r²SCAN gives a (10-14)-oriented surface of zeta-C3V4 a work function Φ of 3.55 eV.
r²SCAN predicts that a (411)-oriented surface of tetragonal pentamolybdenum trisilicide (I4/mcm, no. 140) has a work function Φ of 4.35 eV.
r²SCAN predicts that the (22-43) surface of Zr8Tc (R-3) has a work function Φ of 3.28 eV.
r²SCAN predicts that a (301)-oriented surface of B2Ta3 (P4/mbm, no. 127) has a work function Φ of 4.18 eV.
r²SCAN gives the (101) surface of ThReCo (Imma) a work function Φ of 2.68 eV.
r²SCAN gives the (20-23) surface of LaS (P63/mmc) a work function Φ of 2.52 eV. When LaS (phase not stated) is measured, the work function is 3.73 eV (1500 K, thermionic emission).
r2SCAN+rVV10 predicts that a (131)-oriented surface of Bi2Nd (Cmcm, no. 63) has a work function Φ of 3.93 eV.
r²SCAN predicts that the (010) surface of HoScNi (Pnma) (no spin) has a work function Φ of 3.25 eV.
GGA-PBEsol predicts that the (110) surface of Sc3SnB (Pm-3m) has a work function Φ of 2.58 eV.
r²SCAN predicts that a (110)-oriented surface of Hf5Te4 (I4/m, no. 87) has a work function Φ of 3.47 eV.
r²SCAN predicts that a (201)-oriented surface of Cu3Ti-type Cu3Sn has a work function Φ of 4.46 eV.
r²SCAN predicts that the (30-1) surface of FeCr2Te4 (C2/m) has a work function Φ of 4.95 eV.
r²SCAN gives a (21-34)-oriented surface of In3O6Sn (R-3, no. 148) a work function Φ of 4.18 eV.
r²SCAN predicts that a (103)-oriented surface of Mo2Si6Ta (I4/mmm, no. 139) has a work function Φ of 5.02 eV.
GGA-PBEsol predicts that a (111)-oriented surface of AgMg2Rh (Fm-3m, no. 225) has a work function Φ of 3.88 eV.
r²SCAN predicts that a (110)-oriented surface of Ag2CuGe2P6Si3 (I-42m, no. 121) has a work function Φ of 5.24 eV.
r²SCAN predicts that the (100) surface of Be5CO5 (Pmn21) has a work function Φ of 5.72 eV.
r²SCAN gives the (113) surface of RhGa3 (Cmcm) a work function Φ of 4.38 eV.
r²SCAN predicts that a (130)-oriented surface of C2Mo2Ti (Cmcm, no. 63) has a work function Φ of 3.91 eV.
r²SCAN gives a (02-21)-oriented surface of RuSi7 (R-3, no. 148) a work function Φ of 4.53 eV.
r²SCAN predicts that a (01-18)-oriented surface of Ge2Te3 (R-3m, no. 166) has a work function Φ of 4.93 eV.
GGA-PBEsol predicts that a (112)-oriented surface of NiSi2YZn (I-4m2, no. 119) (non-spin-polarized) has a work function Φ of 4.45 eV.
r²SCAN gives a (112)-oriented surface of HoPdSc (Pnma, no. 62) a work function Φ of 3.45 eV.
r²SCAN predicts that the (221) surface of L12 TiAl3 (Pm-3m) has a work function Φ of 4.25 eV.
r2SCAN+rVV10 gives the (111) surface of Mg4Ag3AuSb4 (I-4c2) a work function Φ of 4.55 eV.
r²SCAN gives the (111) surface of CuCr2Te4 (Fd-3m) a work function Φ of 4.70 eV.
r²SCAN gives a (10-14)-oriented surface of C2HoTa (R-3m, no. 166) a work function Φ of 3.80 eV.
r²SCAN gives a (20-25)-oriented surface of MoRu3Y2 (R-3m, no. 166) a work function Φ of 3.32 eV.
r²SCAN gives a (311)-oriented surface of AgAuPd (Cmmm, no. 65) a work function Φ of 4.92 eV.
r2SCAN+rVV10 predicts that a (21-30)-oriented surface of Bi5Nd3Sc (P63/mcm, no. 193) has a work function Φ of 3.66 eV.
r²SCAN gives a (10-11)-oriented surface of Al3Co (P63/mmc, no. 194) (non-spin-polarized) a work function Φ of 4.24 eV.
r²SCAN gives a (001)-oriented surface of K4ORb2 (I4/mmm, no. 139) a work function Φ of 2.03 eV.